[HSE06+D3] slaked lime (P3̄m1): calculated band gap E_g = 6.18 eV
[at 0 K, r2SCAN] Sn₃(PO₄)F₃ (R3): maximum r_ij^S = 6.53 pm/V, maximum clamped EO figure of merit n³r/ε_r (ε_r in the field direction) = 2.18 pm/V, clamped Pockels figure of merit n³r maximised over direction = 40.5 pm/V
[GGA-PBEsol] TiWRe₂ (Fm3̄m): ρ_el-ph (T = 300 K, lowest-resistivity direction) = 9.74 μΩ·cm, resistivity anisotropy ρ_max/ρ_min = 1.00, ρ_ph(77 K) from Ziman's resistivity formula = 1.19 μΩ·cm, temperature coefficient of the phonon-limited resistivity at room temperature = 0.378 % per K, τ_Drude(300 K) = 27.6 fs, plasma frequency (PBEsol) = 4.27 eV
[HSE] Sc(SO₄)Cl (Pnma): calculated lowest direct bandgap = 5.89 eV